DFT results

When the reaction HCOOH* → COOH* + H* on Ir(111) precovered with 1.9 acac per nm² (1.61 nm² cell, acac: acetylacetonate) is calculated with r2SCAN+rVV10//rev-vdW-DF2 (remark: the same calculation in rev-vdW-DF2 missed its lab check on clean surfaces' barriers; any barrier to entering the layer is left out), the transition-state energy relative to the gas-phase reactant is -0.53 eV.
When the reaction Rh(acac)(cod)* → Rh(acac)* + cod* on Rh(111) precovered with 11.4 Al per nm² (1.57 nm² cell, acac: acetylacetonate, cod: 1,5-cyclooctadiene) is calculated with rev-vdW-DF2 (remark: this method missed its lab check on clean surfaces' barriers; the layer has a lower arrangement that the search missed; the barrier may be far too high, as the path may not begin at the reactant's lowest pose; the saddle has no imaginary mode on a rigid slab; the surface itself rearranges; the search may have missed a lower arrangement of the layer), the transition-state energy relative to the gas-phase reactant is -2.91 eV.
We ran rev-vdW-DF2 on adsorbed H2O → adsorbed OH + adsorbed H on Ru(0001) bearing 3.1 Me-amd ligands per nm² (1.59 nm² cell, Me-amd: N,N'-dimethylacetamidinate) (remark: this method missed its lab check on clean surfaces' barriers; any barrier to entering the layer is left out) and found that its transition-state energy relative to the gas-phase reactant is -0.01 eV.
We ran optB88-vdW//rev-vdW-DF2 on the reaction MoH2(EtCp)2* → MoH(EtCp)2* + H* on Mo(110) precovered with 9.1 NH per nm² (1.75 nm² cell) (remark: the same calculation in rev-vdW-DF2 missed its lab check on clean surfaces' barriers; the layer has a lower arrangement that the search missed; the barrier may be far too high, as the path may not begin at the reactant's lowest pose) and found that its transition-state energy relative to the gas-phase reactant is -1.86 eV and its transition-state energy relative to that on the clean surface, both referenced to the gas phase is 2.56 eV.